Calculated properties

formula & symmetry & system & method & remark & result \\
\hline
Cu$_{8}$W & I4/mmm & - & PET-OMat-S (machine-learned potential) & - & modulus of rigidity (Hill average) 44.36 GPa; E$_{Hill}$ 121.8 GPa; C$_{11}$ 203.2 GPa; C$_{12}$ 124.7 GPa; C$_{13}$ 154.0 GPa; C$_{33}$ 166.0 GPa \\
TaRbCs$_{2}$S$_{2}$Se$_{2}$ & Cmm2 & - & PET-OMat-S (machine-learned potential) & - & ΔE$_{f}$ -1.2 eV per atom \\
Na$_{2}$O & Fd-3m & - & r²SCAN0 & - & calculated band gap E$_{g}$ 3.1 eV \\
PtN2 & Pa-3 & -0.8% biaxial strain in the (001) plane & WC & doubtful & conduction-band effective mass 0.56 mₑ \\
SnLiSr & P-6m2 & - & DFT-r2SCAN & - & volume 29 Å^3/atom \\
CsNbS2 & P-6m2 & - & MS2 & - & ΔE$_{f}$ -1.2 eV per atom \\
NiPtGeSi & P4mm & - & r²SCAN+rVV10 & - & volume 14 Å^3/atom \\
Ir$_{4}$Zr$_{3}$HfCa$_{2}$ & C222 & - & DFT-HSE06 & - & electronic DOS in a window of about ±0.2 eV centered on the Fermi energy 0.510 states/eV per atom \\